At the rev-vdW-DF2 level, the reaction CO* → C* + O* on Si-terminated ZrSi2(021) (axes c < a < b) shows a r(C···O) of the scissile bond in the transition structure of 1.86 angstrom, a magnitude of the TS imaginary frequency with the slab atoms held fixed of 410 cm-1, a q_Bader(ads) at the TS of -2.84 e and a ΔZPE‡ (forward) of -0.06 eV.
At the rev-vdW-DF2 level, HCHO(ads) → CH2(ads) + O(ads) on the Rh(100) surface shows a r(C···O) of the scissile bond in the transition structure of 2.12 angstrom, a magnitude of the TS imaginary frequency with the slab atoms held fixed of 354 cm-1, a q_Bader(ads) at the TS of -0.77 e and a ΔZPE‡ (forward) of -0.09 eV.
According to rev-vdW-DF2, the dissociation of adsorbed HCHO into adsorbed CH2 and O on C6H6-precovered Mo(110) (1.7 C6H6 per nm²) (A = 1.75 nm²) has a r(C···O) of the scissile bond in the transition structure of 1.89 angstrom, a magnitude of the TS imaginary frequency with the slab atoms held fixed of 494 cm-1, a q_Bader(ads) at the TS of -1.30 e and a ΔZPE‡ (forward) of -0.06 eV.
At the rev-vdW-DF2 level, the reaction CO* → C* + O* on Al/Cu-terminated θ-CuAl2(101) shows a r(C···O) of the scissile bond in the transition structure of 1.94 angstrom, a magnitude of the TS imaginary frequency with the slab atoms held fixed of 337 cm-1, a q_Bader(ads) at the TS of -3.17 e and a ΔZPE‡ (forward) of -0.02 eV.
At the rev-vdW-DF2 level, CH2C(O)CHCCH(ad) → CH2CCHCCH(ad) + O(ad) on Al/Ir-terminated IrAl(110) precovered with 11.7 × 10¹⁴ Al atoms/cm² (A = 1.02 nm²) shows a r(C···O) of the scissile bond in the transition structure of 1.97 angstrom, a magnitude of the TS imaginary frequency with the slab atoms held fixed of 442 cm-1, a q_Bader(ads) at the TS of -3.28 e and a ΔZPE‡ (forward) of -0.09 eV.
According to rev-vdW-DF2, the reaction CHC(O)CCHO* → CHCC(CH)O* + O* on Ir(100) (remark: the barrier may be too low, as DFT didn't follow the whole path) has a r(C···O) of the scissile bond in the transition structure of 2.22 angstrom, a magnitude of the TS imaginary frequency with the slab atoms held fixed of 190 cm-1, a q_Bader(ads) at the TS of -1.18 e and a ΔZPE‡ (forward) of -0.08 eV.